At the DFT-HSE06 level, interstitial H in monoclinic HfO2 (space group P21/c) (net spin 0 μB at charge +1 and 1 μB at charge 0, in a metastable form at charge 0) (remark: one charge is never the lowest (negative U); the host also self-traps holes; such values missed their lab check) shows a PL FWHM (0 K, hole capture, initial charge 0) of 0.54 eV.
At the HISS level, a Ptᵢ center in 4H-SiC (M_tot = 1 μ_B at q = -1, M_tot = 0 μ_B at q = -2) (remark: such values missed their lab check) shows a PL FWHM (0 K, hole capture, initial charge -2) of 0.45 eV.